Within r²SCAN, FeLa2O4 (I4/mmm) (remark: doubtful) is found to have a formation energy per atom of -3.00 eV atom⁻¹.

SrLiSb (P63/mmc) was studied in GGA-PBEsol, where its formation energy per atom equals -0.96 eV atom⁻¹.

AlCdCuO3 (Cm) was studied in RPA@r²SCAN, where its formation energy per atom equals -1.79 eV atom⁻¹.

AlAgRu3Mo3 (Pmm2) was studied in TM, where its formation energy per atom equals 0.18 eV atom⁻¹.

Within r²SCAN, BaCaHf2O6 (Amm2) is found to have a formation energy per atom of -3.68 eV atom⁻¹.

Within AM05, AuNb (P4/mmm) is found to have a formation energy per atom of -0.15 eV atom⁻¹.

SnLi2MgS4 (I-42m) was studied in GGA-PBEsol, where its formation energy per atom equals -1.05 eV atom⁻¹.

Within r²SCAN, RhRuZr6 (I4/mmm) is found to have a formation energy per atom of -0.37 eV atom⁻¹.

Within GGA-PBEsol, Zr5Se4 (I4/m) is found to have a formation energy per atom of -1.23 eV atom⁻¹.

Within mBEEF, PbSnGe2 (Pmc21) (remark: doubtful: it includes the strain energy of another functional's geometry) is found to have a formation energy per atom of 0.15 eV atom⁻¹.

Within PET-MAD-S 1.6 (machine-learned potential), AlGaCdSe3Te (P1) is found to have a formation energy per atom of -0.78 eV atom⁻¹.

Within r²SCAN+rVV10, NbOCl2 (C2/m) is found to have a formation energy per atom of -2.14 eV atom⁻¹. When NbOCl2 (C2) is measured, the formation enthalpy is -185 kcal/mol.

InAu3 (I4/mmm) was studied in GGA-PBEsol, where its formation energy per atom equals -0.15 eV atom⁻¹.

Within BLYP, ordered Hg0.25Zn0.75Se (P-4m2) is found to have a formation energy per atom of -0.68 eV atom⁻¹.

Within LDA, Ti2ZrMoO8 (P422) (remark: doubtful: it includes the strain energy of another functional's geometry) is found to have a formation energy per atom of -3.09 eV atom⁻¹.

Within r²SCAN, SnCoIrMn (F-43m) is found to have a formation energy per atom of -0.30 eV atom⁻¹.

Al2GaIn3P6 (C222) was studied in SevenNet-l3i5 (machine-learned potential), where its formation energy per atom equals -0.40 eV atom⁻¹.

Within SevenNet-l3i5+D3(BJ) (machine-learned potential), Cd3SiS2F6 (P-3m1) is found to have a formation energy per atom of -1.98 eV atom⁻¹.

Within RPA@r²SCAN, ZrTaHf (P3m1) (remark: doubtful: it includes the strain energy of another functional's geometry) is found to have a formation energy per atom of 0.15 eV atom⁻¹.

Within RPA@r²SCAN, AlNb2CrC3 (R3m) (remark: doubtful: it includes the strain energy of another functional's geometry) is found to have a formation energy per atom of -0.26 eV atom⁻¹.

Within LDA, θ-TaN (P-6m2) is found to have a formation energy per atom of -1.63 eV atom⁻¹. As measured, TaN (phase not stated) has a formation enthalpy of -58.2 kcal/mol (298 K).

Within GGA-PBEsol, Ag2CsRbTe2 (P-3m1) is found to have a formation energy per atom of -0.62 eV atom⁻¹.

Al2Fe3Si4 (Cmcm) was studied in LDA (remark: doubtful: it includes the strain energy of another functional's geometry), where its formation energy per atom equals -0.57 eV atom⁻¹.

C10H8BrAs3O2 (P21/m) was studied in r²SCAN+D3(BJ), where its formation energy per atom equals 0.05 eV atom⁻¹.

Fe6CGe2 (P-62m) was studied in AM05 (remark: doubtful: it includes the strain energy of another functional's geometry), where its formation energy per atom equals -0.09 eV atom⁻¹.

Within HSE06, Zn3Ni7 (C2/m) (FM state) (remark: doubtful: it includes the strain energy of another functional's geometry) is found to have a formation energy per atom of -0.14 eV atom⁻¹.

Within r²SCAN, Cu3AsTe4 (Pm) is found to have a formation energy per atom of -0.02 eV atom⁻¹.

Within GAM, Cu5Nb3 (P4/mmm) (remark: doubtful: it includes the strain energy of another functional's geometry) is found to have a formation energy per atom of 0.18 eV atom⁻¹.

Within OFR2, In4Ti2Ca (I4/mmm) is found to have a formation energy per atom of -0.31 eV atom⁻¹.

Ta2CdO6 (C2/m) was studied in LDA (remark: doubtful: it includes the strain energy of another functional's geometry), where its formation energy per atom equals -2.77 eV atom⁻¹.

Within GGA-PBEsol, RaAg2SiS4 (I222) is found to have a formation energy per atom of -0.90 eV atom⁻¹.

Within r²SCAN, Sn2Cd2MgSe5 (R-3m) is found to have a formation energy per atom of -0.70 eV atom⁻¹.